DFT results

UCoAs2(100) (P4/nmm) (thickness t = 3.9 Å) was studied in DFT-PBEsol, where its density of states within about 0.2 eV of the Fermi level equals 1.592 states/eV per atom, its spin polarisation near the Fermi level equals 75.48 % and its largest spin moment on one atom equals 1.071 μB.
Within DFT-HSE06, a (001) film of ScNiAl2 (about 13 Å thick, with Sn for the outermost Al) (remark: doubtful: the average over energy may be far from the value at the Fermi level itself, and can even change the other way) is found to have a density of states within about 0.2 eV of the Fermi level of 0.554 states/eV per atom.
ScNbSi (I4/mmm) was studied in DFT-PBEsol, where its density of states within about 0.2 eV of the Fermi level equals 1.075 states/eV per atom, its elastic constant C11 equals 142.8 GPa, its elastic constant C12 equals 156.3 GPa, its elastic constant C13 equals 65.88 GPa, its elastic constant C33 equals 252.3 GPa and its elastic constant C44 equals 67.96 GPa.
RbMnVCl6(11-20) (P312) (thickness t = 12.6 Å) was studied in DFT-PBEsol, where its density of states within about 0.2 eV of the Fermi level equals 0.579 states/eV per atom, its spin polarisation near the Fermi level equals 100 % and its largest spin moment on one atom equals 4.380 μB.